amorphous InGaZnO4, In atom (bonded to 5 O at 2.06 to 2.51 Å), defect-free, quenched sample 4 / r2SCAN with semicore states (remark: such values missed their lab check, which had only other elements; a learned potential made the glass) / ¹¹⁵In C_Q: 326 MHz
amorphous 1:1:2 indium-gallium-zinc oxide, In atom (bonded to 5 O; 3.11 Å from the defect) at an O vacancy (charge 0; the missing O was bonded to 2 Ga and 1 Zn; nearest metals Ga at 1.4 Å, Ga at 1.4 Å, Zn at 2.1 Å, In at 3.1 Å and Zn at 3.2 Å) / HSE06 on r2SCAN geometries (remark: such values missed their lab check, which had only other elements; a learned potential made the glass) / ¹¹⁵In C_Q: -324 MHz
amorphous 10:1:1 indium-gallium-zinc oxide, In atom (bonded to 6 O at 2.04 to 2.52 Å), pristine, quenched model 3 / LAK on r2SCAN geometries (remark: such values missed their lab check, which had only other elements; a learned potential made the glass) / ¹¹⁵In C_Q: -338 MHz
amorphous indium gallium oxide with an atomic In:Ga ratio of 3:1, In atom (bonded to 6 O at 2.14 to 2.25 Å), pristine, quenched model 1 / r²SCAN (remark: such values missed their lab check, which had only other elements; a learned potential made the glass) / ¹¹⁵In C_Q: 166 MHz / EFG tensor asymmetry: 0.48
amorphous 3:1:2 indium-gallium-zinc oxide, In atom (bonded to 6 O; 3.51 Å from the defect) at an O vacancy holding one H (charge +1; as H on metal; the missing O was bonded to 3 In and 1 Zn; nearest metals Zn at 1.8 Å, In at 2.1 Å, In at 2.5 Å, In at 2.6 Å and Zn at 3.6 Å) / HSE06 on r2SCAN geometries (remark: such values missed their lab check, which had only other elements; a learned potential made the glass) / ¹¹⁵In C_Q: -85 MHz
amorphous 1:1:4 indium-gallium-zinc oxide, In atom (bonded to 5 O and 1 H; to 5 O without the defect; 2.21 Å from the defect) at an O vacancy holding one H (charge -1; as H on metal; the missing O was bonded to 1 In, 1 Ga and 1 Zn; nearest metals Ga at 2.0 Å, In at 2.1 Å, Zn at 2.4 Å, In at 3.2 Å and Zn at 3.5 Å) / HSE06 on r2SCAN geometries (remark: such values missed their lab check, which had only other elements; a learned potential made the glass; it may ionize in a larger cell; metals trap two of the electrons, and in HSE06 such forms are almost never as stable as charge +1) / ¹¹⁵In C_Q: -279 MHz
amorphous In-Ga-Zn oxide (In:Ga:Zn = 4:1:1), In atom (bonded to 6 O at 2.06 to 2.43 Å) (the higher in coupling of 2 such), defect-free, quenched sample 3 / LAK on r2SCAN geometries (remark: such values missed their lab check, which had only other elements; a learned potential made the glass) / ¹¹⁵In C_Q: 315 MHz
amorphous 5:1:3 indium-gallium-zinc oxide, In atom (bonded to 4 O; to 5 O without the defect; 1.87 Å from the defect) at an O vacancy (charge 0; the missing O was bonded to 4 In; nearest metals In at 1.7 Å, In at 1.9 Å, In at 2.1 Å, In at 2.6 Å and Zn at 3.2 Å) / r²SCAN (remark: such values missed their lab check, which had only other elements; a learned potential made the glass; it may ionize in a larger cell) / ¹¹⁵In C_Q: 330 MHz / EFG tensor asymmetry: 0.12
amorphous indium zinc oxide with an atomic In:Zn ratio of 1:1, In atom (bonded to 4 O and 1 H; to 5 O without the defect; 1.79 Å from the defect) at interstitial H (charge -1; as H on metal; nearest metals Zn at 1.7 Å, In at 1.8 Å, Zn at 2.7 Å, Zn at 2.8 Å and Zn at 2.8 Å) / r²SCAN (remark: such values missed their lab check, which had only other elements; a learned potential made the glass; usually not the lowest form at this charge) / ¹¹⁵In C_Q: 320 MHz / EFG tensor asymmetry: 0.25
amorphous 4:2:3 indium-gallium-zinc oxide, In atom (bonded to 5 O; 3.49 Å from the defect) at an O vacancy holding one H (charge +1; as H on metal; the missing O was bonded to 3 In and 1 Zn; nearest metals In at 2.1 Å, In at 2.3 Å, Zn at 2.4 Å, In at 2.7 Å and Zn at 3.1 Å) / r²SCAN (remark: such values missed their lab check, which had only other elements; a learned potential made the glass) / ¹¹⁵In C_Q: 136 MHz / EFG tensor asymmetry: 0.75
amorphous 3:1:1 indium-gallium-zinc oxide, In atom (bonded to 5 O at 2.09 to 2.28 Å), pristine, quenched model 3 / r²SCAN (remark: such values missed their lab check, which had only other elements; a learned potential made the glass) / ¹¹⁵In C_Q: -138 MHz / EFG tensor asymmetry: 0.20
amorphous indium zinc oxide with an atomic In:Zn ratio of 5:1, In atom (bonded to 5 O; 2.81 Å from the defect) at an O vacancy holding one H (charge -1; as H on metal; the missing O was bonded to 3 In; nearest metals In at 1.9 Å, In at 2.0 Å, In at 2.4 Å, In at 2.7 Å and Zn at 4.0 Å) / r²SCAN (remark: such values missed their lab check, which had only other elements; a learned potential made the glass; the structure isn't a minimum in HSE06; it may ionize in a larger cell; metals trap two of the electrons, and in HSE06 such forms are almost never as stable as charge +1) / ¹¹⁵In C_Q: 240 MHz / EFG tensor asymmetry: 0.55
amorphous 2:1:1 indium-gallium-zinc oxide, In atom (bonded to 5 O; 3.91 Å from the defect) at an O vacancy (charge +2; the missing O was bonded to 1 In, 1 Ga and 1 Zn; nearest metals Ga at 2.1 Å, Zn at 2.1 Å, In at 2.3 Å, In at 3.7 Å and In at 3.8 Å) / r²SCAN (remark: such values missed their lab check, which had only other elements; a learned potential made the glass) / ¹¹⁵In C_Q: -273 MHz / EFG tensor asymmetry: 0.31
amorphous In2O3 (a-In2O3), In atom (with a share of the trapped electrons; neighbours O at 2.12, 2.15, 2.28, 2.28 and 2.44 Å; nearest metal In at 3.09 Å; 2.09 Å from the defect) at an O vacancy (charge 0; the missing O was bonded to 3 In; nearest metals In at 1.7 Å, In at 2.1 Å, In at 2.3 Å, In at 3.3 Å and In at 4.0 Å) / r²SCAN (remark: such values missed their lab check, which had only other elements; a learned potential made the glass; the structure isn't a minimum in HSE06; it may ionize in a larger cell) / ¹¹⁵In C_Q: -272 MHz / EFG tensor asymmetry: 0.84
amorphous 5:1:6 indium-gallium-zinc oxide, In atom (bonded to 5 O; 3.07 Å from the defect) at interstitial H (charge -1; as a hydroxyl; nearest metals Zn at 2.4 Å, In at 2.6 Å, In at 2.8 Å, In at 2.9 Å and In at 3.1 Å) / r²SCAN (remark: such values missed their lab check, which had only other elements; a learned potential made the glass; metals trap two of the electrons, and in HSE06 such forms are almost never as stable as charge +1; includes a lasting rearrangement of the glass; the sign means little, as η is near 1) / ¹¹⁵In C_Q: -216 MHz / EFG tensor asymmetry: 0.98